Within the study of adsorption in HSE06+D4 (starting from r2SCAN's structures), the (131) surface of ZrNiSi2 in Cmcm is found to have an adsorption energy of H by HSE06+D4 of -0.34 eV.
LiNdS2 in No. 141 was studied in r2SCAN+rVV10, where its bulk modulus equals 54 GPa.
Al16Ti7TaO40 in No. 42 was studied in r²SCAN, where its shear modulus equals 101 GPa and its Young's modulus equals 260 GPa.
Within r2SCAN+rVV10, Li15Ba2Al2 in No. 166 is found to have a density of 1.58 g/cm³, an energy above competing phases of 31 meV/atom, a cohesive energy of 1.93 eV/atom and a states at Fermi level of 0.35 per eV per atom.